Calculated properties

formula; symmetry; case; functional; remark; result
ordered InGa0.5Al0.5O3; R3, #146; under biaxial strain of +1% in the (0001) plane; PBEsol; -; "direction-averaged hole mass m_h (harmonic mean) 1.914 m₀; strain energy 2.313 meV atom⁻¹; mean in-plane stress σ_∥ (positive = tensile) 3.849 GPa"
Cu2CdTiTe4; I-42m; +1% uniaxial strain along [110]; PBEsol; doubtful: the gap is so narrow that the bands may be inverted; direction-averaged hole mass m_h (harmonic mean) 0.381 m₀